DFT results

When chlorine replacing one cobalt atom in the outermost layer of the (110) surface of CoSi2 terminated by cobalt and silicon (off-site relaxation of Cl) is calculated with rev-vdW-DF2, the height of Cl above the clean surface's top atoms is 1.68 Å, the displacement of Cl from the lattice site is 2.37 Å, the distance from Cl to the nearest Si is 2.13 Å, the Bader charge of Cl is -0.72 e and the largest displacement of a host atom is 0.43 Å.